First-principles data

SrAu4S3 [P-1] by r²SCAN => formation energy -0.69 eV/atom
MnAlO3(OH) [Pm] by r²SCAN => largest atomic moment 2.45 μB, magnetisation 0.00 T, lead of parallel spins over the best other order -12 meV per magnetic atom
Fe₂CrNb₃C [Fd-3m] by r²SCAN => formation energy -0.20 eV/atom
BaVO3 [P63/mmc] by r²SCAN => shear modulus 54 GPa, Young's modulus 141 GPa
Pd₅Ni₂Se₄ [P2₁2₁2] by r²SCAN => formation energy -0.22 eV/atom
Sn₂Cu₃O₅ [P1] by r2SCAN+rVV10 => volume 11.5 Å³/atom
Mn₅MoC₃ [Cm], (20-1) facet by r²SCAN => surface energy 1.85 J/m2
Mo₃C₂H [P-6m2] by r²SCAN => density 8.83 g/cm³, energy above competing phases 55 meV/atom, cohesive energy 5.85 eV/atom, states at Fermi level 0.33 per eV per atom
Mn3ZrN3 [P63/mmc] by r²SCAN => density 6.00 g/cm³, cohesive energy 5.08 eV/atom, states at Fermi level 0.25 per eV per atom
CrMn₃NaSe₅ [Ama2] by r²SCAN => bulk modulus 64 GPa
YRuVO6 [P-1] by r2SCAN+rVV10 => magnetic moment 0.01 μB/atom
Pd₁₃Ni₃ [Amm2] by r²SCAN => magnetic moment 0.46 μB/atom
Sn₃Hf₅Ba [Cmcm] by r²SCAN => largest atomic moment 0.40 μB, magnetisation 0.00 T, size of the spin polarisation at Fermi level 0.00 %, lead of parallel spins over the best other order -13 meV per magnetic atom
Ge₃As₆S [C2/m] by r2SCAN+rVV10 => volume 23.8 Å³/atom
Th₂CuAgN₂Te₂ [P-4m2], (102) facet by r²SCAN => surface energy 0.64 J/m2
rhombohedral FeBiO₃ by HSE06 => mean altermagnetic splitting in HSE06 0.058 eV
NiMn₄ [I4/m] by r²SCAN => density 6.72 g/cm³, energy above competing phases 20 meV/atom, cohesive energy 3.61 eV/atom, states at Fermi level 0.65 per eV per atom
Cr₂Ho₅O₁₂ [C2] by r2SCAN+U => density 7.90 g/cm³
Zn₃Mn₂Sb₄ [Cm] by r2SCAN+rVV10 => formation energy -0.08 eV/atom
BaTi4Cu2 [P4/mmm] by r²SCAN => formation energy -0.07 eV/atom
ZnBi₂O₆ [P4₂/mnm] by r²SCAN => formation energy -1.05 eV/atom
TiGe3 [P21/m] by r²SCAN => density 5.69 g/cm³, energy above competing phases 75 meV/atom, cohesive energy 4.34 eV/atom, states at Fermi level 0.19 per eV per atom
W₃O₅ [Pnma] by r²SCAN => calculated least direct gap 0.73 eV
Ti₂OSe₂ [P4/mmm] by r2SCAN+rVV10 => magnetic moment 0.00 μB/atom
PdReP₂ [P2₁/m] by r2SCAN+rVV10 => volume 15.2 Å³/atom
niccolite (NiAs) by r²SCAN => shear modulus 58 GPa, Young's modulus 154 GPa
LuLaTe₃ [Pnma] by r2SCAN+rVV10 => density 7.05 g/cm³, energy above competing phases 4 meV/atom, cohesive energy 4.99 eV/atom
TlPm₃Ca₃GeN₂ [R-3m], (12-32) facet by r2SCAN+rVV10 => surface energy 1.27 J/m2
PtPbO₃ [Fd-3m] by r²SCAN => magnetic moment 0.00 μB/atom
CrAuF₇ [P-1] by r2SCAN+U+rVV10 => formation energy -1.90 eV/atom
Rh₂SbTe₆ [P-3m1] by r2SCAN+rVV10 => formation energy -0.29 eV/atom
TiFeLaSrSiN₃ [P4/nmm] by r²SCAN => highest vibration at Γ, without the longitudinal shift 791 cm⁻¹